Relaxed structures from a DFT study of one impact of a neutral 25 eV Ar atom on fluorinated monoclinic HfO2(-111), with 18.3 F per nm²; incident along the normal, on a line that passes 1.88 Å from F 1.8 Å above the top and 1.18 Å from F 1.2 Å above the top

They can include metastable forms, forms that only their symmetry keeps from distorting, and reference structures, such as a clean host or a free molecule. Many lattices were held, and may come from another functional. Learned potentials proposed many of the starting structures, and made any amorphous part.

A slab after an impact (48 F, 36 Hf and 48 O atoms), relaxed in r2SCAN with the first 45 atoms held:
132
Lattice="11.8704 0 0 -4.9449 11.0328 0 0 0 24.8" pbc="T T F"
F 9.338 1.95 2.002
F 3.736 5.632 2
F -1.868 9.308 2
F 6.496 1.331 2.55
F 0.893 5.012 2.549
F 7.156 8.689 2.55
F 2.478 2.905 2.79
F 8.741 6.584 2.793
F 3.136 10.257 2.793
F -0.059 2.375 2.91
F 6.208 6.051 2.912
F 0.603 9.726 2.913
F 7.902 3.656 3.112
F 2.297 7.333 3.113
F -3.308 11.009 3.113
F 10.588 0.273 3.436
F 4.982 3.952 3.436
F -0.624 7.63 3.437
O 4.238 0.622 3.831
Hf 9.644 2.478 3.787
O -1.368 4.301 3.831
Hf 4.039 6.155 3.787
O 4.898 7.978 3.832
Hf -1.566 9.832 3.787
Hf 6.326 0.195 4.047
Hf 0.721 3.875 4.045
Hf 6.986 7.552 4.046
Hf 3.796 2.488 4.232
Hf -1.809 6.166 4.234
Hf 4.457 9.844 4.234
F 8.348 0.873 4.5
F 2.743 4.551 4.499
F -2.862 8.229 4.502
Hf 0.484 0.349 4.714
Hf 6.749 4.027 4.713
Hf 1.144 7.705 4.713
F 1.806 2.053 4.871
O 5.873 2.157 4.941
F 8.072 5.729 4.874
O 0.267 5.835 4.941
F 2.467 9.407 4.875
O 6.533 9.512 4.942
O -0.677 2.062 5.205
O 5.588 5.74 5.205
O -0.017 9.419 5.206
O 8.496 3.226 5.458
O 2.89 6.906 5.456
O -2.712 10.587 5.453
O 3.805 2.899 6.182
O -1.796 6.577 6.181
O 4.471 10.261 6.173
O 6.601 0.205 6.489
O 0.999 3.883 6.504
O 7.259 7.556 6.49
O 0.208 0.248 6.826
O 6.475 3.926 6.826
O 0.87 7.597 6.828
Hf 5.496 1.98 7.108
Hf -0.113 5.658 7.12
Hf 6.158 9.326 7.099
O 4.205 0.422 7.282
Hf -0.29 2.319 7.319
O -1.404 4.1 7.286
Hf 5.966 5.991 7.303
O 4.859 7.772 7.283
Hf 0.361 9.67 7.298
O 9.629 1.678 7.524
Hf 8.532 3.469 7.514
O 4.01 5.351 7.511
Hf 2.925 7.138 7.512
O -1.59 9.036 7.503
Hf -2.682 10.827 7.509
Hf 8.358 0.111 7.717
Hf 2.754 3.774 7.744
Hf -2.843 7.467 7.731
O 1.753 1.838 8.015
O 8.02 5.524 7.995
O 2.412 9.197 7.993
O 7.243 1.903 8.363
O 1.632 5.572 8.387
O -3.972 9.25 8.357
O 5.083 10.191 8.644
O 4.464 2.863 8.671
O -1.156 6.551 8.676
O -0.252 2.611 9.376
O 5.972 6.232 9.359
O 0.37 9.904 9.355
O 2.608 0.012 9.605
O 8.841 3.699 9.634
O 3.232 7.366 9.635
O 2.368 3.579 9.894
O -3.257 7.287 9.874
O 3.011 10.953 9.86
F 0.098 0.039 10.012
Hf 1.438 1.727 10.135
Hf 7.697 5.446 10.087
Hf 2.093 9.111 10.085
F 6.411 3.697 10.201
F 0.784 7.378 10.219
F 5.505 1.268 10.45
F 6.125 8.611 10.426
F -0.138 4.986 10.475
Hf 7.622 1.912 10.648
Hf 2.002 5.582 10.646
Hf -3.648 9.297 10.641
Hf 5.039 10.615 10.629
Hf 4.396 3.265 10.679
Hf -1.247 6.968 10.697
O 9.651 1.5 10.858
O 4.032 5.177 10.916
O -1.621 8.893 10.929
Hf -1.425 3.345 11.133
Hf -0.772 10.7 11.105
Hf 4.823 7.017 11.15
F 3.205 1.75 11.412
F 9.418 5.448 11.411
F 3.83 9.128 11.408
F 0.317 2.187 11.74
F 6.607 5.926 11.721
F 1.014 9.636 11.71
F -3.076 10.841 11.843
F 8.346 3.305 11.966
F 2.707 6.998 11.959
F 7.367 0.876 12.22
F 1.687 4.566 12.22
F 7.984 8.272 12.217
F 6.113 10.388 12.21
F 5.339 3.026 12.337
F -0.347 6.789 12.375
F -1.153 3.776 12.943
F 5.08 7.442 12.962
F -0.666 10.985 12.959

A slab after an impact (48 F, 36 Hf and 48 O atoms), relaxed in r2SCAN with the first 45 atoms held:
132
Lattice="11.8704 0 0 -4.9449 11.0328 0 0 0 24.8" pbc="T T F"
F 9.338 1.95 2.002
F 3.736 5.632 2
F -1.868 9.308 2
F 6.496 1.331 2.55
F 0.893 5.012 2.549
F 7.156 8.689 2.55
F 2.478 2.905 2.79
F 8.741 6.584 2.793
F 3.136 10.257 2.793
F -0.059 2.375 2.91
F 6.208 6.051 2.912
F 0.603 9.726 2.913
F 7.902 3.656 3.112
F 2.297 7.333 3.113
F -3.308 11.009 3.113
F 10.588 0.273 3.436
F 4.982 3.952 3.436
F -0.624 7.63 3.437
O 4.238 0.622 3.831
Hf 9.644 2.478 3.787
O -1.368 4.301 3.831
Hf 4.039 6.155 3.787
O 4.898 7.978 3.832
Hf -1.566 9.832 3.787
Hf 6.326 0.195 4.047
Hf 0.721 3.875 4.045
Hf 6.986 7.552 4.046
Hf 3.796 2.488 4.232
Hf -1.809 6.166 4.234
Hf 4.457 9.844 4.234
F 8.348 0.873 4.5
F 2.743 4.551 4.499
F -2.862 8.229 4.502
Hf 0.484 0.349 4.714
Hf 6.749 4.027 4.713
Hf 1.144 7.705 4.713
F 1.806 2.053 4.871
O 5.873 2.157 4.941
F 8.072 5.729 4.874
O 0.267 5.835 4.941
F 2.467 9.407 4.875
O 6.533 9.512 4.942
O -0.677 2.062 5.205
O 5.588 5.74 5.205
O -0.017 9.419 5.206
O 8.495 3.227 5.457
O 2.891 6.909 5.454
O -2.714 10.582 5.457
O 3.807 2.902 6.184
O -1.794 6.583 6.175
O 4.467 10.259 6.177
O 6.601 0.208 6.497
O 0.996 3.882 6.5
O 7.258 7.556 6.482
O 0.208 0.251 6.824
O 6.475 3.922 6.828
O 0.866 7.6 6.827
Hf 5.489 1.982 7.119
Hf -0.109 5.652 7.105
Hf 6.158 9.328 7.095
O 4.203 0.421 7.282
Hf -0.295 2.316 7.312
O -1.408 4.098 7.281
Hf 5.962 5.99 7.296
O 4.864 7.774 7.278
Hf 0.366 9.673 7.316
O 9.619 1.676 7.519
Hf 8.53 3.465 7.512
O 4.011 5.356 7.507
Hf 2.921 7.149 7.513
O -1.581 9.033 7.523
Hf -2.681 10.827 7.513
Hf 8.35 0.102 7.727
Hf 2.757 3.785 7.745
Hf -2.856 7.469 7.718
O 1.757 1.843 8.004
O 8.016 5.525 7.993
O 2.404 9.198 8.008
O -3.969 9.252 8.348
O 7.236 1.9 8.384
O 1.633 5.576 8.372
O 5.096 10.196 8.646
O 4.457 2.867 8.685
O -1.186 6.524 8.654
O -0.262 2.6 9.362
O 5.971 6.215 9.355
O 0.404 9.973 9.378
O 2.604 0.017 9.617
O 8.842 3.699 9.635
O 3.275 7.389 9.605
O 2.354 3.606 9.888
O -3.258 7.291 9.864
O 3.029 10.942 9.872
F 0.13 0.043 10.018
F 0.757 7.416 10.009
Hf 1.445 1.751 10.11
Hf 7.704 5.445 10.086
Hf 2.105 9.095 10.136
F 6.401 3.701 10.225
F -0.139 4.95 10.421
F 6.157 8.609 10.414
F 5.506 1.317 10.543
Hf 7.626 1.906 10.645
Hf -1.229 6.967 10.633
Hf 5.069 10.627 10.622
Hf 4.369 3.309 10.702
Hf 1.94 5.624 10.661
Hf -3.634 9.295 10.662
O 9.661 1.503 10.867
O 3.972 5.229 10.937
O -1.595 8.878 10.922
Hf -1.424 3.346 11.129
Hf 4.832 7.029 11.097
Hf -0.766 10.707 11.112
F 3.187 1.769 11.403
F -2.424 5.467 11.408
F 3.888 9.137 11.412
F 0.328 2.202 11.725
F 6.621 5.962 11.711
F 0.987 9.57 11.739
F 2.533 7.184 11.837
F -2.993 10.785 11.891
F 8.335 3.313 11.961
F 7.4 0.857 12.218
F 1.715 4.579 12.225
F -0.12 6.704 12.193
F 8.001 8.248 12.225
F 6.187 10.368 12.185
F 5.248 3.143 12.393
F -1.157 3.781 12.939
F 4.945 7.337 12.949
F 4.354 0.023 12.952
